crystal	space group	theory	result
Ca8Sr4Ba	C2/m, #12	r²SCAN	electrons per atom (filled shells, Ba 5p) 6.0; band centre from the Fermi level (filled shells, Ba 5p) -14.46 eV
TiLi11P5	Cm, #8	r²SCAN	electrons per atom (filled shells, Ti 3d) 2.7; band centre from the valence band top (filled shells, Ti 3d) -2.20 eV; electrons per atom (filled shells, P 3p) 4.7; band centre from the valence band top (filled shells, P 3p) -1.88 eV
PaBa3F10	Cmcm, #63	r²SCAN	electrons per atom (filled shells, Ba 5p) 5.9; band centre from the valence band top (filled shells, Ba 5p) -13.72 eV; electrons per atom (filled shells, Pa 6d) 1.1; band centre from the valence band top (filled shells, Pa 6d) -7.58 eV; electrons per atom (filled shells, Pa 5f) 1.6; band centre from the valence band top (filled shells, Pa 5f) -2.63 eV
Ca12Bi4PN3	Im-3m	r2SCAN+rVV10	electrons per atom (filled shells, N 2p) 4.9; band centre from the valence band top (filled shells, N 2p) -2.07 eV
Ag5KCl8	P-1, #2	r2SCAN+rVV10	electrons per atom (filled shells, K 3p) 6.0; band centre from the valence band top (filled shells, K 3p) -13.03 eV; electrons per atom (filled shells, Ag 4d) 9.7; band centre from the valence band top (filled shells, Ag 4d) -2.62 eV; electrons per atom (filled shells, Cl 3p) 5.5; band centre from the valence band top (filled shells, Cl 3p) -2.87 eV
Au2SrS2	I4_1/amd, #141	r2SCAN+rVV10	electrons per atom (filled shells, Au 5d) 9.6; band centre from the valence band top (filled shells, Au 5d) -3.19 eV; electrons per atom (filled shells, S 3p) 5.0; band centre from the valence band top (filled shells, S 3p) -3.10 eV
GaZn2MgSr	I4mm, #107	r²SCAN	electrons per atom (filled shells, Zn 3d) 10; band centre from the Fermi level (filled shells, Zn 3d) -7.34 eV; electrons per atom (filled shells, Ga 4s) 1.6; band centre from the Fermi level (filled shells, Ga 4s) -6.25 eV; electrons per atom (filled shells, Ga 4p) 3.6; band centre from the Fermi level (filled shells, Ga 4p) -2.12 eV
TaNbP3O12	R3c, #161	r²SCAN	electrons per atom (filled shells, Ta 5d) 2.0; band centre from the valence band top (filled shells, Ta 5d) -7.80 eV; electrons per atom (filled shells, Nb 4d) 2.6; band centre from the valence band top (filled shells, Nb 4d) -5.70 eV; electrons per atom (filled shells, P 3p) 1.0; band centre from the valence band top (filled shells, P 3p) -8.90 eV